Simulation summary

r2SCAN+rVV10 predicts that the reaction Ta(NtBu)(NMe2)3 → Ta(NtBu)(NMe2)2* + NMe2* (Ta(NtBu)(NMe2)3 = (tert-butylimido)tris(dimethylamido)tantalum) at a full inhibitor layer of (dimethylamino)trimethylsilane (bound by SiMe3(NMe2) → SiC5H14N* + ½ H2; 2.0 per nm²) on pristine W(110) (A = 1.48 nm² per cell) (remark: the inhibitors move aside, over an unknown barrier) has a Bader partial charge on the reacting W atom in the transition-state structure of 0.22 e, a Bader partial charge on the reacting Ta atom in the transition-state structure of 2.41 e and a Bader partial charge on the reacting N atom in the transition-state structure of -1.15 e.
r2SCAN+rVV10 predicts that the reaction Hf(OiPr)4 → Hf(OiPr)3* + OiPr* (Hf(OiPr)4 = tetraisopropoxohafnium) on W native oxide, modeled as a-WO$_{3}$ with 4.1 OH/nm² (A = 1.46 nm² per cell) (remark: one patch of a glass that a learned potential made) has a Bader partial charge on the reacting W atom in the transition-state structure of 3.11 e and a Bader partial charge on the reacting Hf atom in the transition-state structure of 2.63 e.